First-principles data

[r²SCAN+rVV10] Ca₃Sn₂Se₂S₃ in I4/mmm: modulus of elasticity in shear = 33 GPa, Young's modulus = 84 GPa
[DFT-r2SCAN] Ca₇LaW₇SbO₃₂ in P4̄: modulus of elasticity in shear = 37 GPa, Young's modulus = 98 GPa